DFT results

crystal	case	method	remark	d(C–H) at the transition state for the bond being cleaved [Å]	ν_imag of the transition state (magnitude, slab frozen) [1/cm]	net adsorbate charge at the transition state from Bader analysis [e]	E_ZPE(TS) − E_ZPE(IS) [eV]
elementary step Ru(acac)2(CO)2* → Ru(CH3C(O)CHC(CH2)O)(acac)(CO)2* + H* on Ru(0001) with 7.5 O nm⁻² preadsorbed	1.59 nm² cell, acac: acetylacetonate	rev-vdW-DF2	-	1.46	830	-0.57	-0.10
bond-breaking step Ir(CH2CHCH2)3* → Ir(CH2CHCH2)2(CH2CCH2)* + H* on hydrogen-precovered iridium (211), 5.5 H nm⁻²	surface cell area 1.82 nm²	rev-vdW-DF2	-	1.61	735	-0.27	-0.12
reaction cyclo[C(CH2)CHCHCHCH]* → cyclo[C(CH2)CCHCHCH]* + H* on Si-terminated ZrSi2(021) (axes c < a < b)	-	rev-vdW-DF2	-	1.64	1018	-1.75	-0.16
*CH3CH(CH3)O → *CH3C(CH3)O + *H over Pt(111)	-	rev-vdW-DF2	-	1.41	541	-0.11	-0.19
reaction Rh(cod)(Cp)* → Rh(cyclo[CH2CH2CHCHCH2CHCHCH])(Cp)* + H* on Rh(211) precovered with 7.3 CO per nm²	1.78 nm² cell, cod: 1,5-cyclooctadiene	rev-vdW-DF2	the barrier may be far too high, as the path may not begin at the reactant's lowest pose	1.55	965	0.31	-0.21
CH3* → CH2* + H* on the Al-terminated Ni2Al3(10-11) surface	-	rev-vdW-DF2	-	1.63	1325	-1.44	-0.17
CH3N(CH3)CH2CH* → CH3N(CH3)CHCH* + H* on the Al-terminated NiAl(100) surface	-	rev-vdW-DF2	-	1.83	515	-1.76	-0.17